Computed values

InSbS3 [R-3] / r²SCAN+rVV10 / mass per unit volume 4.53 g/cm^3 / E_coh per atom 3.39 eV per atom
(0001)-oriented Pb2TiZr2C2 surface [R-3m], slab: large / learned potential, on a structure that it relaxed and DFT didn't / MLIP adsorption energy of OH at the MLIP-relaxed geometry, without DFT relaxation 0.83 eV
Na2LiSbTe3 [P213] / r²SCAN+rVV10 / atomic volume 30 Å³/atom
Ni2GeSi [Pmn21] / r²SCAN / shear elastic modulus 78 GPa / elastic modulus 203 GPa
ThBaO3 [R3c] / r²SCAN+rVV10 / decomposition energy (negative if stable) 25 meV atom⁻¹
HfTa2C2 [P63mc] / r²SCAN / magnetization M 0.0 μB per atom
TaSbO4F2 [P-3m1] / r²SCAN / shear elastic modulus 43 GPa / elastic modulus 103 GPa
Sc3Zr4Ir4Cu3Sn3Sb4 [C2], (10-1) surface / r²SCAN (remark: may be polar) / surface formation energy 1.8 J m⁻²